According to r²SCAN on HSE06 geometries, Li on Mg's site in MgO (space group Fm-3m) (charge 0, spin 1/2, about C4v symmetry, nucleus: O with 5 Mg at 2.06 to 2.09 Å and 1 Li at 2.15 Å, 3.0 Å from the atom with the most spin, mean of 4 alike) (remark: HSE06, which gave the structure, may spread the hole too far; in a test radical the isotropic part was over 25% off the all-electron value) has an isotropic ¹⁷O hyperfine coupling a of -5.05 MHz and an axial ¹⁷O hyperfine coupling b (A∥ = a + 2b) of -7.76 MHz. According to DD-PBE0 on HSE06 geometries, a substitutional Ru impurity at the Ti site in tetragonal SrTiO3 (space group I4/mcm) (charge 0, spin 1, about C1 symmetry, nucleus: O with 1 Ru at 1.94 Å, 1 Ti at 1.99 Å and 2 Sr at 2.68 to 2.69 Å, 1.94 Å from the atom with the most spin) (remark: some of the distortion may be the host's own) has an isotropic ¹⁷O hyperfine coupling a of -2.95 MHz, an axial ¹⁷O hyperfine coupling b (A∥ = a + 2b) of 5.88 MHz, a quadrupole coupling eQVzz/h of ¹⁷O of -3.24 MHz and a net spin on the atom (in its Voronoi cell) of 0.148 electrons.